MgSnN2 (magnesium tin nitride) (I-42d), point defect V_N, in equilibrium with the competing phases the host would decompose into by r²SCAN with HSE06 band edges → formation energy ΔEf with the Fermi level at the center of the bandgap 0.73 eV
InTa0.5Nb0.5O4 (P2/c), random alloy by DFT-r2SCAN → E_f -2.57 eV atom⁻¹
SrGa2O4 (P21/c), O vacancy, site 4e at 0.23 0.75 0.29 by DD-RSH-CAM (remark: further charges may be stable) → (0/2+) thermodynamic transition level above the valence band edge 4.35 eV, (0/2+) thermodynamic transition level below the conduction band edge 2.59 eV
monoclinic zirconium(IV) oxide (P21/c), F_i-H_i complex by PBE0 (remark: F_i–H_i can rearrange into a lower defect; F_i can rearrange into a lower defect) → complex binding energy (F_i′ + H_i^{•} → (F_i-H_i)^{×}, positive if bound) 0.65 eV, complex binding energy (F_i′ + H_i′ → (F_i-H_i)′′, positive if bound) -0.07 eV
CdS (cadmium monosulfide) (P63mc), (10-10) surface plane, CdS-terminated, with CdS beneath, from the bulk band edges by DFT-HSE06 → VBM depth below vacuum 6.98 eV; vs observed: CdS (phase not stated): ionisation energy 7.26 eV (photothreshold)
ZnIn2SnO6(11-20) (R3), O-terminated, with O and O beneath, from the bulk band edges by DFT-HSE06 → VBM depth below vacuum 8.18 eV
Ba2LaAg5S6(10-1) (C2/m), Ag-terminated, with AgS beneath by DFT-r2SCAN → mean in-plane tensile surface stress -0.4 N/m
sinoite (disilicon dinitride oxide), F_O-V_O complex by DFT-HSE06 (remark: the host may rearrange around F_O(0)) → complex binding energy (neutral pair from neutral constituents, positive if bound) -0.25 eV
GeIrSe (P21), Br on Se's site, site 2a at 0.34 0.26 0.94 by r²SCAN with HSE06 band edges → unpaired-spin count for q = +1 0.00, unpaired-spin count for q = 0 1, unpaired-spin count for q = -1 0.00
ScRu3C(110) (Pm-3m), terminated by half a plane of Ru, with ScRuC beneath by DFT-r2SCAN → out-of-plane displacement of outer ruthenium atoms (positive away from the slab centre) -0.20 angstrom
Cd4Te3Se (Pmm2), point defect H_i by r²SCAN+rVV10 with HSE06 band edges → (1−/1+) thermodynamic transition level above the valence band edge 1.07 eV, (1−/1+) thermodynamic transition level below the conduction band edge 0.32 eV
rutile germanium(IV) oxide (P42/mnm), point defect N_O by DFT-HSE06 (remark: N_O(+5) can rearrange into a lower defect; N_O(+5) may not be converged; the host may rearrange around N_O(+5); shallow levels aren't counted) → maximum stable defect charge q 5 e